Calculated properties

crystal; system; functional; remark; quadrupole coupling C_Q of ²H [MHz]; field-gradient asymmetry η
InGaZnO4 in the amorphous state; "H atom (of a hydroxyl; nearest O at 0.990 and 1.62 Å; its O has Zn at 1.98 Å (which has 4 O), In at 2.32 Å (6 O), In at 2.37 Å (7 O)) at interstitial H (charge -1; as a hydroxyl; nearest metals In at 2.6 Å, Zn at 2.6 Å, Ga at 2.7 Å, In at 2.7 Å and In at 2.7 Å)"; r2SCAN meta-GGA; "such values missed their lab check, which had only other elements; a learned potential made the glass; metals trap two of the electrons, and in HSE06 such forms are almost never as stable as charge +1"; 0.209; 0.04